Calculated properties

Zn8SeS3Te4 (C2) / PET-OMat-S (machine-learned potential) / E_f -0.60 eV/atom